WC run on NbWSi (P-62m), on the lattice of NbMnSi finished: density of states within about 0.2 eV of the Fermi level = 0.369 states/eV per atom
DFT (LDA) run on Mg2PbPBr3 (P4/mmm) finished: volume = 25.4 Å³/atom
r2SCAN+D3(BJ) run on Li2Be2CTe (P4mm), at 20 GPa finished: density of states within about 0.2 eV of the Fermi level = 0.174 states/eV per atom
DFT (LDA) run on Ge2Sc2Te5 (P-3m1), P-3m1 order with 0% unlike pairs (remark: doubtful: it includes the strain energy of another functional's geometry) finished: formation energy = -0.62 eV/atom
GFN1-xTB (tight binding) run on rocksalt InN, -0.8% uniaxial strain along [001] finished: energy relative to the unstrained cell = 0.703 meV/atom, uniaxial stress, positive in tension = -2.251 GPa
DFT-PBEsol run on Cu3In (P-3m1), on the lattice of Ag3In finished: density of states within about 0.2 eV of the Fermi level = 0.351 states/eV per atom
DFT-PBEsol run on TiMo3 (R-3m) finished: density = 9.124 g/cm³, mean distance to the nearest neighbour = 2.691 Å, lattice constant a = 8.763 Å, lattice constant c = 2.757 Å, mean distance from the Ti site to its 8 nearest neighbours = 2.708 Å
DFT (LDA) run on RuCoAl2 (P4/mmm) finished: lowest optical phonon at the zone centre (negative if imaginary) = 185.5 cm⁻¹
DFT (LDA) run on VMoSe3Te (P3m1) (remark: doubtful: it includes the strain energy of another functional's geometry) finished: formation energy = -0.58 eV/atom
PBE+SOC run on TaNbW2 (C2/m), C2/m order with 44% unlike pairs finished: computed band gap = 0.00 eV
DFT-r2SCAN run on ordered MoTe1.5S0.5, isolated sheet finished: lowest optical phonon at the zone centre (negative if imaginary) = 87.63 cm⁻¹
DFT-HSE06 run on CdCl2, isolated sheet finished: electron affinity = 3.66 eV